compound & space group & case & theory & result \\
\hline
MgBi2O4 & C2/m, monoclinic & - & r2SCAN0+SOC & theoretical Eg^dir 4.321 eV \\
LiLa2AgO2S2 & P-4m2, tetragonal & - & vdW-DF-C09 & theoretical Eg^dir 2.389 eV \\
C14H14N4O6 & P-1 & - & HSE06+D3(BJ) & theoretical Eg^dir 3.532 eV \\
MgAl2GeO6 & P-3m1 & -2.4% biaxial strain in the (0001) plane & HSE06+D3 & theoretical Eg^dir 2.334 eV; elastic strain energy 18.14 meV/atom; average of the two in-plane principal stresses (tension taken as positive) -11.63 GPa \\
AtBr2Cl & Cmc21, orthorhombic & - & TASK & theoretical Eg^dir 1.770 eV \\
La2CuP2O & C2/m, monoclinic & -0.5% biaxial strain in the (001) plane & HSE06 & theoretical Eg^dir 0.462 eV \\
PF3 & Ama2, orthorhombic & +0.75% biaxial strain in the (100) plane & PBEsol+D3 & theoretical Eg^dir 5.899 eV \\
K4Na2SbBi & P-6m2, hexagonal & -1.2% uniaxial strain along [1-100] & evGW0@r2SCAN & theoretical Eg^dir 0.885 eV \\